First-principles data

Task: estimate the HSE06 result for the point defect O_{N} in disilicon dinitride oxide (Si2N2O) (No. 36) (net spin 1 μB at charge -2 and 0 μB at charge -3) (remark: one charge is never the lowest (negative U); such energies were too low in their lab check).
Answer: vertical photoionisation energy for electron release from charge state -3 2.40 eV and Eem for hole capture at q = -3 (vertical, if radiative) 4.19 eV

Q: What does HSE06 on r2SCAN geometries give for an O atom (bonded to 1 In and 3 Zn; 3.59 Å from the defect) at two interstitial H from a split H2 (charge 0; as one H on metal and a hydroxyl; the metals nearest to either H are Zn at 1.7 Å, Zn at 1.7 Å, Zn at 2.3 Å, Zn at 2.4 Å and Zn at 2.6 Å) in amorphous In-Zn-O with In:Zn = 1:5 (remark: such values missed their lab check; a learned potential made the glass)?
A: The ¹⁷O quadrupolar coupling constant C_Q is 2.13 MHz.

Q: What does G0W0@ωB97X-D3(BJ)//ωB97X-D3(BJ) give for gaseous SeMePh (name: methyl(phenyl)selenium)?
A: The BE of occupied level 13 (levels counted from the highest, degeneracies grouped) is 17.1 eV, the BE of occupied level 14 (levels counted from the highest, degeneracies grouped) is 18.9 eV and the BE of occupied level 15 (levels counted from the highest, degeneracies grouped) is 19.7 eV.

Task: estimate the binary-encounter-Bethe (BEB) theory on G0W0 levels//ωB97X-D3(BJ) result for gaseous ICl2 (name: iodine dichloride) (remark: this method missed its lab check).
Answer: maximum of the total ionization cross section σ_ion(E) for electron collisions 12.3 Å²

Q: What does r2SCAN give for an In atom (bonded to 5 O; 3.66 Å from the defect) at an O vacancy holding one H (charge -1; as H on metal; the missing O was bonded to 2 In and 1 Ga; nearest metals Ga at 1.9 Å, In at 2.2 Å, In at 2.3 Å, In at 3.0 Å and In at 3.6 Å) in amorphous In-Ga-O with In:Ga = 2:1 (remark: not checked against measurements; a learned potential made the glass; it may ionize in a larger cell; metals trap two of the electrons, and in HSE06 such forms are almost never as stable as charge +1; includes a lasting rearrangement of the glass; without the cell's charged background, about 0.2 eV higher per unit of positive charge; with the core hole its sign may differ)?
A: The In 1s XPS binding energy shift (initial-state approximation) referenced to the mean of all In sites in the defect-free film is -0.03 eV and the initial-state In 1s core-level binding energy shift relative to the same atom in the defect-free structure is -0.07 eV.

Q: What does r2SCAN ΔSCF on r2SCAN+rVV10 geometries give for a Cl atom (in ClF, which has no bond to the surface; bonded to F) of reacted ClF3 (split into ClF (with no bond to the surface), CH3F (with CH3 from the slab, with no bond to the surface) and F (on Si)) on CH3–Si(111) with 100% coverage of the atop sites (coverage 0.87 per nm²) (remark: not checked against measurements; other products may be lower; less sure, as electrons probably drifted into a level that the hole pulls down; a charge-transfer final state, so the main line may lie higher)?
A: The Cl 2p3/2 CLS relative to Cl coordinated to 3 F in an isolated ClF3 molecule is -9.27 eV and the Cl 2p3/2 final-state shift (screening part only) vs. Cl bonded to 3 F in ClF3(g) is -4.44 eV.

Q: What does DD-RSH-CAM give for the point defect Pb_{Li} in ferroelectric lithium tantalate (remark: this charge state isn't settled)?
A: The dNN(Pb–O) at q = +3 is 2.08 Å, the magnitude of the Pb displacement from its lattice site for defect charge +3 is 0.04 Å, the dNN(Pb–O) at q = +1 is 2.32 Å and the magnitude of the Pb displacement from its lattice site for defect charge +1 is 0.41 Å.

Task: estimate the harmonic transition-state theory on r2SCAN+rVV10//rev-vdW-DF2 result for the reaction AlH2* + CuI* → AlH2I* + Cu* on Cu(111) (remark: the same calculation in rev-vdW-DF2 missed its lab check on barriers).
Answer: log10 of the forward rate constant in s⁻¹ at 200 °C, per site at unit coverages 10.9, log10 of the forward rate constant in s⁻¹ at 300 °C, per site at unit coverages 11.2, log10 of the forward rate constant in s⁻¹ at 400 °C, per site at unit coverages 11.4 and lg(k_rev/s⁻¹) at 300 °C, site-normalised, unit coverages 11.9

Q: What does HSE06 give for a Hf atom (bonded to 5 O at 2.05 to 2.12 Å; 2.1 Å from the defect's centre; 1.3 Å into the amorphous HfO2 from the interface) at an O vacancy (charge 0; 1.8 Å into the amorphous HfO2 from the interface) in a stack of amorphous HfO2 on an amorphous InGaZnO4 substrate (remark: one small model of the interface; this charge may be bound only by the small cell)?
A: The IAO atomic charge of hafnium in the electronic ground state is 1.33 e.

Task: estimate the rev-vdW-DF2 on r2SCAN+rVV10 geometries result for single Zn atom on freestanding monolayer 1H-WSe2 with one W and its six coordinating Se atoms removed (remark: the same calculation in r2SCAN+rVV10 missed its lab check; the empty opening is metastable).
Answer: binding strength at the deepest site, measured from the isolated atom (positive if bound) 2.89 eV and energy at the most stable site relative to an adatom on the pristine sheet -2.75 eV

Q: What does r2SCAN give for the (v_{C}–B_{C}) defect complex in diamond (carbon) (net spin 0 μB at charge +1 and 1 μB at charge 0) (remark: this method missed its lab check)?
A: The E(1+/0) - E_VBM is 0.47 eV and the E_CBM - E(1+/0) is 3.89 eV.

Q: What does HISS give for the point defect P_{Ga} in zincblende gallium phosphide (net spin 1 μB at charge +1 and 0 μB at charge 0) (remark: such values missed their lab check)?
A: The vertical emission energy for radiative capture of an electron by the defect in charge state +1 is 0.68 eV, the vertical photoionisation energy for electron release from charge state 0 is 2.54 eV and the vertical optical ionization energy, hole to the valence band, initial charge state +1 is 1.86 eV.

Q: What does HISS give for the (v_{O}–C_{O}) defect complex in baddeleyite-type hafnium oxide (on the O site with 4 Hf neighbours at a mean 2.20 Å and the O site with 3 Hf neighbours at a mean 2.08 Å, net spin 1 μB at charge +1 and 0 μB at charge 0) (remark: one charge is never the lowest (negative U); such values missed their lab check)?
A: The vertical emission energy for radiative capture of an electron by the defect in charge state +1 is 2.48 eV and the vertical photoionisation energy for electron release from charge state 0 is 4.69 eV.

Task: estimate the HSE06 result for the (S_{C}–B_{C}) defect complex in 4H-silicon carbide (No. 186) (4H polytype, charge 0, spin 1/2, on the hexagonal site of C and the quasi-cubic site of C, about C1 symmetry, nucleus: S with 4 Si at 2.16 to 2.28 Å, part of the defect, 2.28 Å from the atom with the most spin) (remark: probably depends on the cell's size).
Answer: e²Qq/h of ³³S 4.42 MHz, η 0.45, local spin population from Voronoi analysis 0.025 electrons, PAW-sphere s spin population of the atom 0.009 electrons, p-orbital spin population in the atom's PAW sphere 0.007 electrons and d-orbital spin population in the atom's PAW sphere 0.002 electrons

Task: estimate the HSE06 result for the (v_{N}–B_{Al}) defect complex in wurtzite aluminum nitride (No. 186) (net spin 1 μB at charge 0 and 0 μB at charge -1).
Answer: offset ΔQ of the potential energy curve minima for charge states 0 and -1 4.62 amu^½ Å and ΔR_max between charge states 0 and -1 0.96 Å

Q: What does one-shot HSE06 on r2SCAN+rVV10 orbitals and geometries give for an unsupported (001) slab of rutile SnO2 (space group P42/mnm) containing 10 cation layers (with 1 HF taken up on each face per 23 Å² cell) (remark: not checked against measurements)?
A: The surface energy γ (mean of both faces, relative to the crystal and free HF at 0 K) is 0.5 J/m2, the energy with respect to bulk rutile (P42/mnm) and gas-phase HF at 0 K is 152.6 meV per cation and the reaction energy per HF taken up by the bare film (negative if exothermic) is -2.120 eV.